DFT results

Q: What does PBEsol give for rhombohedral Y2Sc2InN5 [R3m] ((0001) plane strained biaxially by +1.5%)?
A: The mean electron effective mass is 0.35 m_e.

Q: What does PBEsol give for an isolated sheet of WTeSe (in the WTeS lattice) (remark: without LO-TO splitting)?
A: The highest zone-center phonon frequency is 290 cm-1.